DFT results

Q: What does PBEsol give for Ca4La4IrRu (I4/mmm) (remark: doubtful: the cell and its end members may not have kept one structure)?
A: The energy of mixing from Ca2La2Ru and Ca2La2Ir in the P4/mmm structure is 8.619 meV/atom.